Calculations on a surface O atom (bonded to H and 2 Zr; accepting an H bond from O, donating an H bond to O; 0.2 Å below the adsorbate-free surface's top heavy atom) beside reacted acetylacetone (enol) (split into C5H7O2 (on Zr) and H (on O)) on ZrO2(001) (monoclinic, hydroxylated, bridging OH at 7.5 nm⁻²) (coverage = 0.93/nm2) with r²SCAN on r²SCAN+rVV10 geometries (remark: other products may be lower) yield a ground-state Bader charge of O of -1.37 e and a final-state partial charge on O from Bader analysis, including the charge of the core hole of -0.86 e. Calculations on an O atom (in C4H10GaO3; bonded to C and O) of the adsorbed product of the step O-GaEt2* + O3 → O-GaEt(CH2CH2-OOOH)* (earlier: GaEt3 binds at O-H and loses Et as C2H6) on α-cristobalite SiO2(101) with 4.9 single silanols per nm² (coverage 0.61 per nm²) with r²SCAN on r²SCAN+rVV10 geometries (remark: the product may have lower forms) yield a ground-state Bader charge of O of -0.55 e. With r²SCAN on r²SCAN+rVV10 geometries, we obtain for an O atom (bonded to H and C) of intact adsorbed acetic acid on pristine In0.5Ga0.5As (110) facet (coverage = 0.69/nm2) (remark: the alloy is an ordered stand-in; less sure, as electrons probably drifted into a level that the hole pulls down) a final-state partial charge on O from Bader analysis, including the charge of the core hole of -0.74 e and a screening electrons gained by the adsorbate with the core hole (Bader count, which overstates charge transfer) of 0.34. Calculations on aluminum at the gallium position paired with beryllium at the gallium position (Al_Ga–Be_Ga) in monoclinic Ga2O3 (charge -1, on the Ga site with 6 O at 1.94 to 2.07 Å and the Ga site with 4 O at 1.84 to 1.87 Å, atom: O with 1 Be at 1.84 Å, 2 Ga at 1.98 to 2.07 Å and 1 Al at 1.99 Å, 1.8 Å from the defect) with r²SCAN yield a ground-state Bader charge of O of -1.48 e and a change in O Bader charge relative to the perfect crystal of -0.17 e. With r²SCAN on r²SCAN+rVV10 geometries, we obtain for a surface O atom (bonded to H and 2 La, and to Ta of the adsorbate; donating an H bond to O; level with the adsorbate-free surface's top heavy atom) beside the adsorbed product of the step O-H* + Ta(NtBu)(NEt2)3 → O-Ta(NtBu)(NEt2)2* + HNEt2 on La2O3(0001) (hexagonal, hydroxylated, 10.0 OH/nm²) (coverage = 0.83/nm2) (remark: one of several forms of this termination; the surface is metastable, as it has a lower form; the product may have lower forms) a ground-state Bader charge of O of -1.34 e. Calculations on an O atom (bonded to N and Ga of the surface) of adsorbed atomic O on pristine GaN (10-10) facet (coverage = 1.01/nm2) with r²SCAN on r²SCAN+rVV10 geometries yield a ground-state Bader charge of O of -0.74 e, a final-state partial charge on O from Bader analysis, including the charge of the core hole of -0.44 e and a screening electrons gained by the adsorbate with the core hole (Bader count, which overstates charge transfer) of 0.70. Calculations on carbon at the oxygen position paired with titanium at the hafnium position (C_O–Ti_Hf) in HfZrO4 [Pc, monoclinic] (polar orthorhombic polymorph, (001) planes occupied alternately by hafnium and zirconium, defect of net charge -2 at the oxygen position 2.12 to 2.24 Å from 2 Hf and 2.15 to 2.26 Å from 2 Zr) with r²SCAN yield a mean Bader charge per atom for 3 O atoms lying 2.3 Å from the defect center of -1.30 e, a Bader charge on a single O atom at 2.5 Å from the defect centre of -1.31 e, a Bader charge on a single Zr atom at 2.6 Å from the defect centre of 2.50 e, a Bader charge on a single Hf atom at 2.7 Å from the defect centre of 2.56 e, a Bader charge on a single O atom at 2.7 Å from the defect centre of -1.34 e and a Bader charge on a single Zr atom at 2.9 Å from the defect centre of 2.54 e. With r²SCAN on r²SCAN+rVV10 geometries, we obtain for an O atom (bonded to C and Al, and to Cu of the surface; one of 2 alike) of intact adsorbed Al(OMe)3 on clean Cu(111) (coverage = 1.14/nm2) a ground-state Bader charge of O of -1.33 e, a final-state partial charge on O from Bader analysis, including the charge of the core hole of -0.80 e, a screening electrons gained by the adsorbate with the core hole (Bader count, which overstates charge transfer) of 0.44 and a full span of initial-state O 1s XPS shifts within the set of like atoms (highest − lowest) of 0.06 eV. Calculations on an O atom (bonded to 3 Zr at 2.02 to 2.12 Å; 3.5 Å from the defect's centre; 4.2 Å into the monoclinic ZrO2(010) from the electrode's outer plane) at interstitial F (2.1 Å into the monoclinic ZrO2(010) from the electrode's outer plane) in a stack of m-phase ZrO2(010) film between TiN(001) contacts with 5.5 added oxygen atoms per square nanometer with r²SCAN (remark: one small model of the interface; includes a wider rearrangement of the stack) yield a ground-state Bader charge of O of -1.30 e and a number of screening electrons drawn onto the core-hole atom in states within roughly 1 eV of the Fermi energy of 0.00. With r²SCAN on r²SCAN+rVV10 geometries, we obtain for a surface O atom (bonded to Si, and to Zr of the adsorbate; accepting an H bond from N; level with the adsorbate-free surface's top heavy atom) beside intact adsorbed ZrCl4 on Si3N4(0001) (β phase, OH: 6.0 nm⁻², NH: 6.0 nm⁻²) (coverage = 0.67/nm2) (remark: the surface is metastable, as it has a lower form; a bond of the surface opens) a ground-state Bader charge of O of -1.47 e and a final-state partial charge on O from Bader analysis, including the charge of the core hole of -0.87 e. Calculations on an O atom (in HO2; bonded to H and O, and to Zn of the surface; accepting an H bond from O, donating an H bond to O) of reacted H2O2 (split into HO2 (on Zn) and H (on O)) on hydroxylated wz-ZnO(0001) (5.6 μ-OH nm⁻²) (coverage = 0.92/nm2) with r²SCAN on r²SCAN+rVV10 geometries (remark: the slab has an unscreened polarization field; other products may be lower) yield a ground-state Bader charge of O of -0.76 e, a final-state partial charge on O from Bader analysis, including the charge of the core hole of -0.46 e and a screening electrons gained by the adsorbate with the core hole (Bader count, which overstates charge transfer) of 0.36. Calculations on a surface O atom (bonded to 2 Hf, and to Sn of the adsorbate; accepting an H bond from O; 0.6 Å below the adsorbate-free surface's top heavy atom) beside intact adsorbed SnCl4 on (-111)-oriented monoclinic HfO2 after surface hydroxylation (2.3 × 10¹⁴ terminal and 2.3 × 10¹⁴ bridging OH groups/cm²) (coverage = 0.76/nm2) with r²SCAN on r²SCAN+rVV10 geometries (remark: a bond of the surface opens) yield a ground-state Bader charge of O of -1.29 e and a final-state partial charge on O from Bader analysis, including the charge of the core hole of -0.80 e.